{"formula": "densified SiO2 glass", "case": "one He atom, diffusion bottleneck of a single cell, in an Si8O8 ring, centered 1.96 Å from the closest atom of the guest-free glass, closest contact d(He–O) = 2.23 Å", "xc": "r2SCAN+rVV10", "remark": "not checked against measurements; the glass is a bond-switching model", "E_a for permeation (highest transition state on the easiest route through the glass vs. the free gas) [eV]": 0.31, "diffusion energy barrier ΔE_diff (top of the easiest pathway through the glass, with the lowest-energy site as zero) [eV]": 0.36, "ΔE_ZPE for the barrier to permeation [eV]": 0.05}